First-principles data

According to r2SCAN+rVV10, the reaction Ru(tmm)(CO)3 → Ru(tmm)(CO)3* (between the inhibitors; Ru(tmm)(CO)3 = tricarbonyl(trimethylenemethane)ruthenium) at a full inhibitor layer of (dimethylamino)trimethylsilane (bound by SiMe3(NMe2) → SiC5H14N* + ½ H2; 1.9 per nm²) on bare Ru(0001) (1.57 nm² cell) (remark: not checked against measurements; the inhibitors move aside, over an unknown barrier; the top may be a constrained point on the way into the layer) has a transition-state energy relative to the separated reactants of 0.78 eV and a transition-state energy relative to the adsorbed state of 0.91 eV.

At the optB88-vdW//r2SCAN+rVV10 level, the reaction [CH3O3S]* + Mo(CO)6 → [CH3O3S]Mo(CO)5* + CO at a full inhibitor layer of methanesulfonic acid (bound by MeSO3H + OH* → CH3SO3* + H2O; 3.4 per nm²) on a-SiO₂ (4.1 OH/nm²) (1.45 nm² cell) (remark: not checked against measurements; one patch of a glass that a learned potential made; the slab has a lower form) shows a transition-state energy relative to the separated reactants of 0.72 eV, a transition-state energy relative to the adsorbed state of 1.50 eV, a ΔE, separated reactants → adsorbed products of 0.26 eV and a reaction energy between isolated reactants and isolated products of 0.50 eV.

At the optB88-vdW//r2SCAN+rVV10 level, the reaction O-H* + Ru(tmm)(CO)3 → O-Ru(CO)3(tmm·H)* (Ru(tmm)(CO)3 = tricarbonyl(trimethylenemethane)ruthenium) at a full inhibitor layer of acetylacetone (enol) (bound by Hacac + OH* → C5H7O2* + H2O; 3.0 per nm²), less one molecule per cell, on hydroxylated ZrO₂(-111) in the monoclinic phase, with 4.5 bridging OH/nm² (1.33 nm² cell) (remark: not checked against measurements; the reference layer relaxed to a lower form) shows a transition-state energy relative to the separated reactants of 0.75 eV, a transition-state energy relative to the adsorbed state of 1.51 eV, an E_TS(inhibited) − E_TS(uninhibited), each at its best site of 0.62 eV and a ΔE, separated reactants → adsorbed products of 0.03 eV.

At the HSE06-D3(BJ)//r2SCAN+rVV10 level, the reaction N-H* + Ru(EtCp)(NC4H4) → N-Ru(EtCp)* + pyrrole (Ru(EtCp)(NC4H4) = (ethylcyclopentadienyl)(pyrrolyl)ruthenium) at a full inhibitor layer of acetic acid (bound by AcOH + NH2* → C2H3O2* + NH3; 4.3 per nm²) on amorphous Si3N4 with 4.3 NH2 and 4.3 NH per nm² (1.16 nm² cell) (remark: not checked against measurements; its edge-sharing tetrahedra may be unusually reactive; one patch of a glass that a learned potential made; the slab has a lower form) shows a transition-state energy relative to the separated reactants of 1.47 eV, a transition-state energy relative to the adsorbed state of 2.38 eV, an E_TS(inhibited) − E_TS(uninhibited), each at its best site of 1.21 eV, a ΔE, separated reactants → adsorbed products of 0.86 eV and a reaction energy between isolated reactants and isolated products of 1.98 eV.

According to rev-vdW-DF2 on r2SCAN+rVV10 geometries, the reaction Si-H + H2 → Si-H + H2 of one molecule with one Si-H bond in a-SiN:H ([H] = 20 at.%, cell composition Si₄₄N₆₂H₂₆) (at one 1.49 Å bond picked for a low transition state, with the attacked Si bonded to 1 H and 3 N, and the leaving H to 1 Si) (remark: barely checked against measurements; the glass is a bond-switching model; other bonds change too; probably about 0.2 eV too low, to judge by coupled cluster on molecules) has a TS energy (relative to the isolated molecule and bare glass) of 2.11 eV and an E_TS − E(lowest state of the molecule beside the bond) of 2.12 eV.

According to optB88-vdW//r2SCAN+rVV10, the reaction O-H* + MoO2Cl2 → O-MoO2Cl* + HCl at a full inhibitor layer of butylphosphonic acid (bound by BuPO3H2 + OH* → PC4H10O3* + H2O; 3.3 per nm²), less one molecule per cell, on a-HfO₂ (6.7 OH/nm²) (1.19 nm² cell) (remark: not checked against measurements; one patch of a glass that a learned potential made) has a transition-state energy relative to the separated reactants of -0.22 eV, a transition-state energy relative to the adsorbed state of 0.85 eV, an E_TS(inhibited) − E_TS(uninhibited), each at its best site of 0.75 eV, a ΔE, separated reactants → adsorbed products of -0.52 eV and a reaction energy between isolated reactants and isolated products of -0.45 eV.

At the rev-vdW-DF2//r2SCAN+rVV10 level, the reaction [C6H4N3]H* + Hf(NMe2)4 → [C6H4N3]Hf(NMe2)3* + HNMe2 (Hf(NMe2)4 = tetrakis(dimethylamido)hafnium) at a full inhibitor layer of benzotriazole (bound by benzotriazole → C6H5N3*; 2.0 per nm²) on bare W(110) (1.48 nm² cell) (remark: not checked against measurements) shows a transition-state energy relative to the separated reactants of -0.59 eV, a transition-state energy relative to the adsorbed state of 0.35 eV, a ΔE, separated reactants → adsorbed products of -1.36 eV and a reaction energy between isolated reactants and isolated products of -0.78 eV.

According to optB88-vdW//r2SCAN+rVV10, the reaction [C8H17S]* + Mo(CO)6 → [C8H17S]Mo(CO)5* + CO at a full inhibitor layer of 1-octanethiol (bound by OctSH → C8H17S* + ½ H2; 5.9 per nm²), less one molecule per cell, on bare Mo(110) surface (1.54 nm² cell) (remark: not checked against measurements; a structure isn't fully relaxed; from a constrained structure, not a true saddle; the reference layer relaxed to a lower form) has a transition-state energy relative to the separated reactants of 2.85 eV and a transition-state energy relative to the adsorbed state of 3.33 eV.

At the rev-vdW-DF2//r2SCAN+rVV10 level, the reaction [C6H6N]* + MoCl5 → Cl* + [C6H6N]MoCl4 at a full inhibitor layer of aniline (bound by aniline + OH* → C6H6N* + H2O; 4.2 per nm²) on Cu₂O(100) with a bridging OH density of 5.6 nm⁻², as a model of the native oxide on Cu (1.43 nm² cell) (remark: not checked against measurements; a surface atom is drawn up, over an unknown barrier; from a constrained structure, not a true saddle; its electronic state is in doubt) shows a transition-state energy relative to the separated reactants of 1.57 eV.

At the rev-vdW-DF2//r2SCAN+rVV10 level, the reaction Ru(acac)2(CO)2 → Ru(acac)(CO)2* + acac* (with further changes of bonds; Ru(acac)2(CO)2 = bis(acetylacetonato)dicarbonylruthenium) on bare C54-TiSi2(001) (1.57 nm² cell) (remark: r2SCAN+rVV10 missed its lab check on barriers; a higher saddle may lie on the way; crowded by its periodic images; its electronic state is in doubt; other bonds change too; the slab has a lower form) shows a transition-state energy relative to the separated reactants of -3.10 eV.

According to RPBE//r2SCAN+rVV10, the reaction SiH2(g) + H* → SiH3* (insertion in a surface bond) at a surface C atom on H-covered (000-1) face of 4H-SiC (0.98 nm² cell) (remark: not checked against measurements; a structure isn't fully relaxed) has a transition-state energy relative to the separated reactants of 0.58 eV.

At the r2SCAN+rVV10 level, the reaction O-[C3H9Si]* + HfCl4 → O-HfCl3* + [C3H9Si]Cl at a full inhibitor layer of (dimethylamino)trimethylsilane (bound by SiMe3(NMe2) + H* → SiC3H9* + C2H7N; 2.7 per nm²), less one molecule per cell, on amorphous MoO₃ with 4.1 × 10¹⁴ OH/cm² (model of Mo native oxide) (1.46 nm² cell) (remark: not checked against measurements; one patch of a glass that a learned potential made) shows a transition-state energy relative to the separated reactants of 0.65 eV, a transition-state energy relative to the adsorbed state of 1.83 eV, a ΔE, separated reactants → adsorbed products of -0.75 eV and a reaction energy between isolated reactants and isolated products of -0.05 eV.

At the PBE0-D3(BJ) on r2SCAN+rVV10 geometries level, the reaction Si-Si + H2 → Si-H + H-Si of one molecule with one Si-Si bond in non-crystalline SiC hydrogenated to 42 at.% H (cell formula Si₄₀C₄₄H₆₀) (lowest found in a search over such bonds) (remark: barely checked against measurements; the glass is a bond-switching model; probably about 0.2 eV too low, to judge by coupled cluster on molecules) shows a TS energy (relative to the isolated molecule and bare glass) of 1.56 eV.

According to HSE06-D3(BJ)//r2SCAN+rVV10, the reaction [C2H3O2]* + Ru(EtCp)2 → EtCp* + [C2H3O2]Ru(EtCp)* (Ru(EtCp)2 = bis(ethylcyclopentadienyl)ruthenium) at a full inhibitor layer of acetic acid (bound by AcOH + OH* → C2H3O2* + H2O; 5.4 per nm²) on a-Al₂O₃ (7.2 OH/nm²) (1.11 nm² cell) (remark: not checked against measurements; from a constrained structure, not a true saddle; one patch of a glass that a learned potential made; the reference layer relaxed to a lower form; the slab has a lower form) has a transition-state energy relative to the separated reactants of 4.69 eV.

At the r2SCAN on r2SCAN+rVV10 geometries level, the reaction Nb-O + H2O → Nb-OH + H-O of one molecule with one Nb-O bond in amorphous Nb2O5 (at one 1.91 Å bond picked as typical, with the attacked Nb bonded to 5 O, and the leaving O to 2 Nb at an angle of 151° to the bond) (remark: barely checked against measurements; a learned potential made the glass; other bonds change too; probably about 0.2 eV too low, to judge by coupled cluster on molecules; the search is unsure in glasses with a metal; the attacked bond doesn't fully break) shows a TS energy (relative to the isolated molecule and bare glass) of 0.65 eV.

According to rev-vdW-DF2 on r2SCAN+rVV10 geometries, the reaction Si-H + HF → Si-F + H2 of one molecule with one Si-H bond in silicon-rich a-SiN:H ([H] = 13 at.%, cell composition Si₅₂N₅₆H₁₆) (at one 1.47 Å bond picked as typical, with the attacked Si bonded to 1 H and 3 N, and the leaving H to 1 Si) (remark: barely checked against measurements; the glass is a bond-switching model; probably about 0.2 eV too low, to judge by coupled cluster on molecules) has a TS energy (relative to the isolated molecule and bare glass) of 1.10 eV and an E_TS − E(lowest state of the molecule beside the bond) of 0.79 eV.